Computed values

When the Zr_Eu defect in EuCuOSe (P4/nmm) (1 in 8) is calculated with DFT (r2SCAN) (remark: doubtful: it includes the strain energy of another functional's geometry), the energy of substitution is -1.5 eV.

When Y3ScAl4O12 (Pm) is calculated with DFT (r2SCAN), the mean atomic volume is 10 A^3/atom.

We ran rVV10 on As substituting for O in AgNCO (P21/m) (1 in 8) and found that its M_tot per cell is 1 Bohr magnetons and its maximum local spin moment is 0.129 Bohr magnetons.

When the Mo_Ir defect (site 2 of 2) in TaIr (Pmma) (1 in 12) is calculated with r2SCAN+SOC (remark: doubtful: the cell, or its vacuum, may be too small for this result), the energy of substitution is 1.4 eV.

When a (110) thin film of NiFe (about 10 Å thick ({110} on the underlying cubic axes)) is calculated with PBEsol+DMFT, the largest persistent d-electron local moment in the paramagnet is 2.699 Bohr magnetons and the largest equal-time local magnetic moment of any d shell is 2.859 Bohr magnetons.

We ran DFT (PBEsol) on the Pd_Ru defect in Ru3Pt (P6_3/mmc) (1 in 18) and found that its density of states within about 0.4 eV of the Fermi energy is 1.116 states/eV per atom.

We ran DFT (PBEsol) on the Te_Ge⁰ defect (site 1 of 3) in ordered Sn0.5Ge0.5Te (C2) (36-atom cell, from the pure elements) (remark: doubtful) and found that its E_form is 0.7 eV.

When the (11-20) surface of K2Pb2AsSb (P3m1) (6.6 Å film) is calculated with hybrid DFT (HSE06), the electron affinity (EA) is 2.9 eV.

When a neutral Si-on-Ni antisite in LaNiSiN (P4/nmm) (32-atom cell, from the pure elements) is calculated with DFT (PBEsol), the E_form is 0.4 eV.

We ran hybrid DFT (HSE06) on Co2AlSi (P2_1) and found that its magnetic moment is 0.3 μB per atom.

When CaPd2Sn (10-10) (P6_3/mmc) (7.9 Å film) is calculated with DFT (r2SCAN), the workfunction is 3.4 eV.

We ran DFT (PBEsol) on the Ge_C defect in Ti2C (I4_1/amd) (1 in 8) and found that its energy of substitution is 3.2 eV.

We ran HISS on ThZrTiO6 (010) (Cm) (5.8 Å film) (remark: doubtful: it includes the strain energy of another functional's geometry) and found that its surface energy γ is 1.1 J m-2.

We ran hybrid DFT (HSE06) on V2MoCr (P4/mmm) (remark: doubtful: it includes the strain energy of another functional's geometry) and found that its formation energy per atom is 0.2 eV per atom.

We ran hybrid DFT (HSE06) on the Pd_Rh defect in YbRh2Si2 (I4/mmm) (1 in 10) and found that its density of states within about 0.4 eV of the Fermi energy is 0.305 states/eV per atom.

We ran TM on Ga substituting for Ge in HfRh6Ge3P (P-6m2) (1 in 9) and found that its density of states within about 0.4 eV of the Fermi energy is 0.462 states/eV per atom.

When the Sc_V defect in wolframite-type InVO4 (P2/c) (1 in 4) is calculated with rev-vdW-DF2+U, the M_tot per cell is 0.000 Bohr magnetons and the maximum local spin moment is 0.000 Bohr magnetons.

We ran DFT (r2SCAN) on the Ga_Mn defect in AgMnSe2 (R3m) (1 in 7) (remark: not the ground state) and found that its energy of substitution is 0.6 eV.

When Sc4Pd2AgIn (10-10) (R-3m) (4.1 Å film) is calculated with DFT (r2SCAN), the mean NN distance is 2.729 angstrom, the distance between the top and bottom atomic planes of the slab is 3.289 angstrom and the minimum atomic pair distance r_min is 2.493 angstrom.

When La2PdNi4Sb3 (P-4m2) is calculated with r2SCAN+rVV10, the density of states within about 0.4 eV of the Fermi energy is 0.656 states/eV per atom.

We ran DFT (PBEsol) on K2Na2PbO4 (C2/m) and found that its theoretical Eg is 1.0 eV.

We ran HSE06+D3(BJ) on a sheet of TaMo2S3Se3 (Cm) (2 layers) and found that its theoretical Eg is 0.0 eV.

When a (001) thin film of SrS (about 15 Å thick, with Pb for the outermost Sr) is calculated with HSEsol, the electron affinity (EA) is 3.2 eV.

When La2InGe (110) (Amm2) (9.4 Å film) is calculated with HISS, the theoretical Eg is 0.0 eV.